Calculated properties

HSE06-D3(BJ)//r²SCAN+rVV10 gives the reaction O-H* + SiMe(NMe2)3 → O-SiMe(NMe2)2* + HNMe2 (first ligand exchange) on α-cristobalite SiO₂(101) slab with 4.9 single Si–OH groups per square nanometer of surface (1.63 nm² surface cell) a computed initial band gap Eg of the thin slab with its surface states of 7.75 eV, a highest occupied level of the slab relative to the vacuum level before the reaction of -9.20 eV, a slab LUMO energy relative to vacuum before the reaction step of -1.44 eV, a computed band gap of the thin slab after the reaction step (surface states included, any gas-phase product removed) of 4.80 eV, a highest occupied orbital energy E_HOMO of the reacted slab (vacuum level at zero, any gaseous product desorbed) of -5.95 eV and a position of the reacted slab's lowest empty electronic state relative to E_vac after release of any product gas of -1.14 eV.